Calculated properties

## adsorbate-free Mo(110), I atom (bonded to 3 Mo of the surface) of reacted TiI4 (split into I3Ti (on Mo) and I (on Mo)), θ = 0.89 nm⁻²
r²SCAN+rVV10 results
remark: other products may be lower
shortest adsorbate–surface I–Mo distance: 2.84 angstrom
longest I–Mo bond length to the surface: 2.88 angstrom
height relative to the topmost heavy atom of the surface before adsorption: 2.3 angstrom